## cyclo[CH(SiCl)CHCHCHCH]* on Co/Si-terminated CoSi$_2$(110)
rev-vdW-DF2 results
shortest bond from adsorbate Si to surface Co: 2.21 Å
shortest bond from adsorbate Si to surface Si: 2.36 Å
shortest bond from adsorbate C to surface Si: 1.98 Å
shortest bond from adsorbate C to surface Co: 2.10 Å
Cl-Si bond length within the adsorbate: 2.09 Å
Si-C bond length within the adsorbate: 1.90 Å

## gaseous i-C3F7CN⁻, doublet, much stretched, anion of: heptafluoroisobutyronitrile
ωB97X-D3(BJ) results
highest Hirshfeld spin population on one F atom: 0.35
lowest Hirshfeld spin population on one C atom: 0.01
highest Hirshfeld spin population on one C atom: 0.37
Hirshfeld spin population on the N atom: 0.16